DFT results

When a Ga atom (bonded to 4 O; 3.46 Å from the defect) at an O vacancy (charge 0; the missing O was bonded to 2 In and 1 Zn; nearest metals Zn at 1.7 Å, In at 1.8 Å, In at 2.2 Å, Zn at 2.7 Å and Zn at 3.1 Å) in InGaZnO4 in the amorphous phase is calculated with LAK on r²SCAN geometries (remark: such values missed their lab check; a learned potential made the glass), the ⁷¹Ga C_Q is 13.5 MHz.